Calculated properties

Crystal  Case  Theory  Remark  ¹⁷O quadrupole coupling constant (C_Q) [MHz]
a-InGaZnO4 cooled at a rate of 270 × 10¹² K/s  O atom (bonded to 1 In and 2 Ga; 3.23 Å from the defect) at an O vacancy (charge 0; the missing O was bonded to 1 Ga and 2 Zn; nearest metals Ga at 1.5 Å, Zn at 1.7 Å, Zn at 1.9 Å, Ga at 2.7 Å and Ga at 2.7 Å)  LAK on r2SCAN geometries  such values missed their lab check; a learned potential made the glass; includes a lasting rearrangement of the glass  3.15